Calculated properties

Within r2SCAN meta-GGA, MnRu4Ge3 [No. 139] is found to have a log moment slope with log volume of 0.71 and a hydrostatic bulk modulus of 228 GPa.
TiW [No. 51] was studied in r2SCAN meta-GGA, where its log moment slope with log volume equals 1.68 and its hydrostatic bulk modulus equals 182 GPa.
Sr2CuCoN2 [No. 47] was studied in r2SCAN meta-GGA, where its log moment slope with log volume equals 0.70 and its hydrostatic bulk modulus equals 92.1 GPa.
Within r2SCAN meta-GGA, AgCu2GeF8 [No. 2] is found to have a log moment slope with log volume of -0.27 and a hydrostatic bulk modulus of 37.5 GPa.
Within r2SCAN meta-GGA, YBi3Ru4O14 [No. 166] is found to have a log moment slope with log volume of 1.35 and a hydrostatic bulk modulus of 192 GPa.
Within r2SCAN meta-GGA, SrMnIrGe2 [I-4m2] is found to have a log moment slope with log volume of 0.57 and a hydrostatic bulk modulus of 79.8 GPa.
CuMnTeO6 [P42nm] was studied in r²SCAN+U, where its log moment slope with log volume equals 0.85 and its hydrostatic bulk modulus equals 188 GPa.
YMg4Co [No. 51] was studied in r2SCAN meta-GGA, where its log moment slope with log volume equals 1.14 and its hydrostatic bulk modulus equals 49.1 GPa.
Within r2SCAN meta-GGA, YCrAl5 [P4/mmm] is found to have a log moment slope with log volume of 0.95 and a hydrostatic bulk modulus of 81.2 GPa.
Within r²SCAN+U, Cu3Mn(PO4)4 [Pm] is found to have a log moment slope with log volume of 0.32 and a hydrostatic bulk modulus of 74.9 GPa.
Within r2SCAN meta-GGA, MnCu4Zn3 [No. 166] is found to have a log moment slope with log volume of 0.39 and a hydrostatic bulk modulus of 127 GPa.
Within r2SCAN meta-GGA, YZrCo8B2 [No. 65] is found to have a log moment slope with log volume of 1.12 and a hydrostatic bulk modulus of 178 GPa.
Within r2SCAN meta-GGA, NbMnAs [Pnma] is found to have a log moment slope with log volume of 1.45 and a hydrostatic bulk modulus of 154 GPa.
Within r2SCAN meta-GGA, Ni2MnGe [P4/mmm] is found to have a log moment slope with log volume of 0.60 and a hydrostatic bulk modulus of 161 GPa.
Within r2SCAN meta-GGA, Ti2CoNiPt2Al2 [P-4m2] is found to have a log moment slope with log volume of 0.53 and a hydrostatic bulk modulus of 190 GPa.
Ba4CrNb3O12 [No. 229] was studied in r²SCAN+U, where its log moment slope with log volume equals 0.46 and its hydrostatic bulk modulus equals 175 GPa.
Fe12As5 [No. 155] was studied in r2SCAN meta-GGA, where its log moment slope with log volume equals 0.92 and its hydrostatic bulk modulus equals 119 GPa.
TbMn4Al8 [No. 139] was studied in r2SCAN meta-GGA (remark: 4f moments left out), where its log moment slope with log volume equals 1.43 and its hydrostatic bulk modulus equals 95.8 GPa.
Mn2Ni3IrGa2 [No. 115] was studied in r2SCAN meta-GGA, where its log moment slope with log volume equals 0.59 and its hydrostatic bulk modulus equals 179 GPa.
Within r²SCAN+U, rutile molybdenum(IV) oxide is found to have a log moment slope with log volume of 0.55 and a hydrostatic bulk modulus of 242 GPa.
Y8PdCu2 [No. 12] was studied in r2SCAN meta-GGA, where its log moment slope with log volume equals 3.88 and its hydrostatic bulk modulus equals 52.7 GPa.
Y2PdSi2 [No. 12] was studied in r2SCAN meta-GGA, where its log moment slope with log volume equals -0.05 and its hydrostatic bulk modulus equals 105 GPa.
ScMn2Ga4 [No. 139] was studied in r2SCAN meta-GGA, where its log moment slope with log volume equals 0.82 and its hydrostatic bulk modulus equals 91.8 GPa.
Ba4Sr4Ca5 [No. 87] was studied in r2SCAN meta-GGA, where its log moment slope with log volume equals -0.16 and its hydrostatic bulk modulus equals 12.0 GPa.